Computed values

NiFe (P-6m2), (11-20) surface, 6.2 Å film by DFT (PBEsol) → net moment 1.73 μB/atom
Ni₂Ag₃ intermetallic, (100) slab, with a thickness of about 8 Å by DFT (PBE) → net moment 0.06 μB/atom